Computed values

the Ti-Ni-Cu compound Ti$_3$Ni$_2$Cu (#65) was studied in DFT-r2SCAN, where its volume equals 14 Å³/atom.
Within DFT-r2SCAN, magnesium silicide (MgSi) (#11) is found to have a volume of 19 Å³/atom.
Within r2SCAN+U, ZnFe$_3$O(PO$_4$)$_3$ (#11) is found to have a volume of 12 Å³/atom.
Within DFT-r2SCAN, VMoB3 (Cmcm) is found to have a volume of 9 Å³/atom.
Within DFT-r2SCAN, the Ni-Ag-Ga compound Ni$_5$AgGa$_4$ (#123) is found to have a volume of 12 Å³/atom.
copper zinc tin selenide (CuZn$_2$SnSe$_4$) (#121) was studied in r2SCAN+rVV10, where its volume equals 24 Å³/atom.
Sr2In7Si (P-4m2) was studied in DFT-r2SCAN, where its volume equals 28 Å³/atom.
Within DFT-r2SCAN, the Ti-Ni-Ir compound Ti$_2$Ni$_3$Ir$_3$ (#47) is found to have a volume of 13 Å³/atom.
Cs$_2$VPoSe$_2$ (#12) was studied in r2SCAN+rVV10, where its volume equals 39 Å³/atom.
Within DFT-r2SCAN, tantalum indium carbide (Ta$_2$InC) (#194) is found to have a volume of 16 Å³/atom.
Within r2SCAN+rVV10, sodium rhenium bromide (Na$_3$ReBr$_8$) (#21) is found to have a volume of 30 Å³/atom.
the Ba-Zn compound BaZn (#194) was studied in r2SCAN+rVV10, where its volume equals 39 Å³/atom.
the La-Mg-In compound La$_3$Mg$_4$In$_4$ (#71) was studied in DFT-r2SCAN, where its volume equals 27 Å³/atom.
Within DFT-r2SCAN, the Cr-Mn-Ir-Ga compound CrMnIr$_4$Ga$_2$ (#123) is found to have a volume of 14 Å³/atom.
Within DFT-r2SCAN, the Ag-Au-Sn compound AgAu$_3$Sn$_2$ (#63) is found to have a volume of 22 Å³/atom.
Within r2SCAN+rVV10, Rb$_2$CdCl$_2$F$_2$ (#139) is found to have a volume of 23 Å³/atom.
Within DFT-r2SCAN, Mn4ZnSiC2 (P-6m2) is found to have a volume of 11 Å³/atom.
cesium molybdenum telluride (CsMo$_6$Te$_7$) (#148) was studied in r2SCAN+rVV10, where its volume equals 28 Å³/atom.
the Hf-Pd-Al compound HfPd$_3$Al$_2$ (#164) was studied in DFT-r2SCAN, where its volume equals 16 Å³/atom.
Within r2SCAN+rVV10, RaPbI4 (C2/m) is found to have a volume of 48 Å³/atom.
Within r2SCAN+U, potassium iron technetium oxide (KFeTc$_2$O$_8$) (#12) is found to have a volume of 17 Å³/atom.
Y$_2$ON (#166) was studied in DFT-r2SCAN, where its volume equals 14 Å³/atom.
Within DFT-r2SCAN, SrMg2Ga6 (Immm) is found to have a volume of 21 Å³/atom.
sodium neptunium technetium nitride (Na$_4$Np$_3$TcN$_8$) (#166) was studied in DFT-r2SCAN, where its volume equals 14 Å³/atom.